[PET-MAD-S 1.6 (machine-learned potential)] tetragonal Ag8Y [#139]: cell volume per atom = 19 Å³/atom
[r²SCAN] tetragonal Cu2O5Sc2Se2Sr3 [#139], Sb_Se defect, 1-in-4 replacement: substitutional energy = 1.9 eV
[HSE03] TiNi2Sn [Fm-3m], Ta substituting for Ti, 1 in 8: near-Fermi-level density of states (DOS, window half-width ≈ 0.4 eV) = 0.396 states/eV per atom
[r2SCAN+D4] monoclinic Cd2SSe4Zn3 [#5] (remark: doubtful: it includes the strain energy of another functional's geometry): formation energy per atom = -0.8 eV per atom
[r²SCAN] tetragonal Au2Zr [#139], Pd_Au defect, 1-in-18 replacement: lattice constant a = 3.576 Å, cell parameter along the c axis = 8.756 Å, doped-site bond distance d_avg, averaged over the 10 nearest neighbours = 2.896 Å, relative variation of the volume per atom = -0.472 %
[mTASK] Ir2MgSn2, film with its surfaces parallel to the (10-10) planes, ~12 Å thick, indexed on the ordered crystal's axes: work function Φ = 4.2 eV
[HSE06] orthorhombic AsB4P2Sb [#25], Ga_B defect (next to 2 P and 2 Sb), 1-in-16 replacement: substitutional energy = 1.3 eV
[LDA] trigonal AuPt2Sn6(10-10) surface [#162], 11.5-Å-thick slab: near-Fermi-level density of states (DOS, window half-width ≈ 0.2 eV) = 0.508 states/eV per atom
[GGA-PBEsol] ordered InP0.5Sb0.5, film with its surfaces parallel to the (110) planes, thickness of about 9 Å, with substitution of the outermost P by As: valence band maximum below the vacuum level = 4.8 eV
[r²SCAN] hexagonal BaGa(11-20) surface [#194], 14.0-Å-thick slab: surface formation energy = 0.6 J/m^2
[mTASK] tetragonal AlPo2Tl(1 0 1) surface [#140], 8.1-Å-thick slab: electron affinity (EA) = 2.6 eV
[HSE06] monoclinic Fr2I5Na3 [#12], Ag_Na defect (6-fold site), 1-in-9 replacement: calculated maximum bandgap in the neighbourhood of the Fermi energy = 3.767 eV, calculated E_LUMO − E_HOMO = 3.767 eV
[GGA-PBEsol] LaNi4Cu [F-43m], Co substituting for Cu, 1 in 4: lattice constant a = 6.898 Å, doped-site bond distance d_avg, averaged over the 16 nearest neighbours = 2.881 Å, relative variation of the volume per atom = -0.107 %
[GGA-PBEsol] Ge2La2Sc, film with its surfaces parallel to the (100) planes, approximately 8 Å thick, indexed in the ordered unit cell, with Lu on the outermost La sites: nearest-neighbor distance averaged over all atoms = 2.792 Å, vertical distance between the top and bottom atoms = 5.691 Å, minimum distance d_min from a substitution site to any atom in the rest of the slab = 2.907 Å
[r²SCAN] orthorhombic ordered W0.75Mo0.25Ru3 [#25], W_Ru[0] defect (site 2 of 8), 32-atom supercell: near-Fermi-level density of states (DOS, window half-width ≈ 0.4 eV) = 0.908 states/eV per atom
[GGA-PBEsol] tetragonal Cu2NiPt [#119]: elastic constant C44 = 106.3 GPa, Voigt-Reuss-Hill Poisson ratio ν_VRH = 0.351